DFT results

indium(II) selenide, two-dimensional crystal
functional: PBE+D3(BJ)+SOC
remark: without LO-TO splitting
highest zone-center phonon frequency: 224 cm-1

BaSrZrTiO6 (space group F-43m), -2% biaxial strain in the (001) plane
functional: rigid-ion Morse (force field)
volume: 13.1 Å³/atom

trigonal Ti₂Mo₂CN₃ (space group P3m1), uniaxial [0001] strain of -1.5%
functional: WC
remark: doubtful
net magnetic moment: 0.13 μB/atom

triclinic chromous bromide (space group P-1), (001) biaxial strain, ε = -1%
functional: PBE+D3(BJ)
longest distance from Cr to its first shell of neighbours: 2.520 Å
strain normal to the (001) plane: 0.765 %